First-principles data

[LAK on r2SCAN geometries] amorphous In-Ga-Zn oxide (In:Ga:Zn = 2:3:1), O atom (neighbours Ga at 1.84 Å (which has 3 O), In at 2.06 Å (6 O), Zn at 2.10 Å (5 O); 3.15 Å from the defect) at an O vacancy (charge +1; the missing O was bonded to 2 In and 2 Ga; nearest metals Ga at 1.9 Å, In at 2.3 Å, Ga at 2.5 Å, In at 2.8 Å and In at 3.6 Å) (remark: not checked against measurements; a learned potential made the glass; it may ionize in a larger cell; this form is never the stable one in HSE06): one-third of the trace of the ¹⁷O hyperfine tensor = -40.2 MHz, principal ¹⁷O hyperfine coupling constant of smallest magnitude = -30.1 MHz, ¹⁷O hyperfine principal value (intermediate in magnitude) = -30.5 MHz, principal ¹⁷O hyperfine coupling constant of largest magnitude = -60.2 MHz
[GGA-PBEsol] monoclinic zirconium(IV) oxide in P21/c, zirconium-vacancy-assisted migration of zirconium-site germanium, path: the lowest for long-range travel along one line, charge -4 (remark: a rival form or path lies close; not checked against measurements): lowest principal value of the elastic dipole difference, saddle point minus orientation-averaged ground state (positive = expansive) = -14.8 eV, middle principal value of the elastic dipole difference between the transition state and the orientational average of the ground state, positive for expansion = -10.7 eV, largest eigenvalue of ΔPij = Pij(saddle) − ⟨Pij(ground state)⟩ averaged over orientations (positive for lattice expansion) = 6.6 eV
[transition-state theory on PBEsol with r2SCAN+rVV10's prefactor] single Cu adatom at a B-type step on Cu(111) with 50% Al in the edge row, at every other site (remark: the same calculation in r2SCAN+rVV10 missed its lab check on barriers; the added element's arrangement is assumed; the prefactor is assumed, and may be tenfold off): frequency per pathway of exchange descent at the step edge at 25 °C = 4.2e+10 s⁻¹, frequency per pathway of exchange descent at the step edge at 100 °C = 9.1e+10 s⁻¹
[optB88-vdW//rev-vdW-DF2] reaction Ti(Cp)* → Ti* + (Cp)* on Si-terminated C49-TiSi2(021) (axes a < c < b) (remark: the same calculation in rev-vdW-DF2 missed its lab check; no saddle, and the path may rise further): maximum energy along the proposed reaction path, relative to the adsorbed reactant = 2.34 eV
[r2SCAN+rVV10] clean Si(001)-2×1, calculated in a cell of four dimers, neutral Ge atom on Si's site, 1.18 nm² cell (remark: its k-points omit Γ, so the gap may be too wide): highest occupied level of the slab (with Ge in the third atomic layer (between the dimer rows), relative to vacuum) = -5.33 eV, lowest unoccupied level of the slab (with Ge in the third atomic layer (between the dimer rows), relative to vacuum) = -4.87 eV, highest occupied level of the slab (with Ge in the third atomic layer (under a dimer row), relative to vacuum) = -5.33 eV, lowest unoccupied level of the slab (with Ge in the third atomic layer (under a dimer row), relative to vacuum) = -4.87 eV
[transition-state theory on ωB97M-V//r2SCAN+rVV10] amorphous HfO2 with 6.7 OH per nm², reaction Hf(NMe2)4 → HfC8H24N4(H)* (in which the surface's O-H bond parts, with what it took from the surface in brackets; Hf(NMe2)4 = tetrakis(dimethylamido)hafnium) at a full inhibitor layer of hexanethiol (bound by HexSH + OH* → C6H13S* + H2O; 4.2 per nm²), 1.19 nm² cell, gas at 10 Pa (remark: not checked against measurements; one patch of a glass that a learned potential made; with estimated vibrations): Arrhenius activation energy referenced to the adsorbed state at 250 °C = 1.56 eV, decadic logarithm of the rate coefficient in s⁻¹ for reaction out of the adsorbed state at 250 °C = -7.8, log10 of the gross forward rate per site in s⁻¹ at 250 °C, not corrected for the reverse reaction = -15.5
[ωB97M-V//ωB97X-D3(BJ)] gaseous InMe(AsH3), name: (arsine)(methyl)indium (remark: more diffuse functions might bind the anion more): ΔE_relax (anion, neutral geometry → anion geometry) = -0.01 eV
[r2SCAN+rVV10 on rescaled rev-vdW-DF2 geometries] Mo in place of one Ru atom in the top plane of the Ru(0001) surface (remark: the same calculation in rev-vdW-DF2 missed its lab check on pure metals): ΔE_sub (Mo from Mo(s), Ru to Ru(s)) = -0.31 eV, segregation energy relative to the equivalent site 4.2 Å below the surface (negative if this site is favored) = -0.11 eV
[rev-vdW-DF2] α-cristobalite SiO2(101) with 4.9 single silanols per nm², band of the symmetric Si-C stretch of CH3 bonded to Si (mixed with the Si-N stretch of N bonded to two C and Si; one mode per cell) at the reacting site after the step O-H* + SiMe2(NMe2)2 → O-SiMe2(NMe2)* + HNMe2, 1.6 nm² cell (remark: such values missed their lab check in r2SCAN+rVV10; the product may have lower forms; less sure, as it couples to atoms that were held): wave number (harmonic) = 565 1/cm
[LC-ωPBE-D3(BJ)/SMD//B3LYP-D4 with no outer waters] aqueous conversion of [B(C6H5O2)(OH)2] (trigonal planar, singlet, ligand bound by 1 phenolic O, protonated at phenolic O) to [B(C6H4O2)(OH)] (trigonal planar, singlet, ligand bound by 2 phenolic O), balanced by liquid water; ligand, in any protonation state: catecholate (remark: not checked against measurements): standard-state Gibbs free energy change (25 °C) = -6.7 kJ mol⁻¹
[B2GP-PLYP-D3(BJ)//ωB97X-D3(BJ)] dissociative electron attachment to gas-phase AlCl2Br yielding Cl⁻ and AlClBr (remark: not checked against measurements): reaction threshold energy from thermochemistry at 0 K = 1.34 eV
[r²SCAN] Si in Fd-3m, cleavage through a sheet of C on Si sites in the (111) plane, 1.95 C per nm² or 1 per 4 primitive cells of the plane, neutral cell, cut between atomic planes 2.36 Å apart, with C on the relaxed surface after cleaving: QTAIM atomic charge q(C) = -2.25 e, minimum C-Si distance = 1.882 angstrom, vertical position of C with respect to the outermost host atom (positive outward) = -0.56 angstrom
[r2SCAN+rVV10 with HSE06 band edges] diarsenic triselenide in C2/m, sulfur substitutional on selenium, on the 4i site with 3 As neighbours at a mean 2.64 Å, with the pure elements as reservoirs (remark: not checked against measurements): midgap formation energy = -0.02 eV, stable charge state q at midgap EF = 0.00 e
[LAK on r2SCAN geometries] amorphous InGaZnO4 (cooled at 270 K/ps), O atom (bonded to 2 In and 2 Ga; 3.36 Å from the defect) at interstitial H (charge +1; as a hydroxyl; nearest metals Ga at 2.4 Å, In at 2.6 Å, In at 2.8 Å, Zn at 2.9 Å and Ga at 3.1 Å) (remark: such values missed their lab check; a learned potential made the glass): ¹⁷O quadrupolar coupling constant C_Q = -2.68 MHz
[r²SCAN] RuSi in Pm-3m, interstitial Cl, under 1 bar of Cl2, if no compound forms (remark: not checked against measurements; the small cell strains the interstitial, raising its energy): common logarithm of the equilibrium Cl-to-host atom ratio in solid solution at 100 °C = -124.6, common logarithm of the equilibrium Cl-to-host atom ratio in solid solution at 400 °C = -71.1, common logarithm of the equilibrium Cl-to-host atom ratio in solid solution at 800 °C = -46.3
[r²SCAN] amorphous GaZnO_x (Ga/Zn = 1/5), O atom (bonded to 4 Zn; 3.51 Å from the defect) at an O vacancy (charge +2; the missing O was bonded to 1 Ga and 3 Zn; nearest metals Zn at 2.1 Å, Zn at 2.2 Å, Zn at 2.3 Å, Ga at 2.4 Å and Zn at 3.5 Å) (remark: not checked against measurements; a learned potential made the glass; includes a lasting rearrangement of the glass; without the cell's charged background, about 0.2 eV higher per unit of positive charge; with the core hole its sign may differ): initial-state O 1s core-level binding energy shift relative to the O average in the defect-free film = -0.17 eV, initial-state O 1s core-level shift (CLS) from the same atom's binding energy in the pristine structure = -0.13 eV